{"compound": "Sr2TiMnO6", "space_group": "P4/mmm", "system": "at p = 12 GPa", "method": "PBEsol", "remark": "not the ground state", "largest spin moment on one atom [μB]": 2.535}
{"compound": "K3MoF6", "space_group": "Fm-3m", "system": "at 10 GPa", "method": "LDA", "largest spin moment on one atom [μB]": 2.244}